DFT results

Crystal & Symmetry & Case & Method & Result \\
\hline
Mg4 O8 Si1 Sn1 & F$\bar{4}$3m, no. 216 & - & HSE & theoretical band gap 4.98 eV \\
Ir1 Pd1 & R$\bar{3}$m, no. 166 & (11$\bar{2}$0) surface plane, 9.5 Å film & GGA-PBEsol & density of states within about 0.2 eV of the Fermi level 1.620 states/eV per atom \\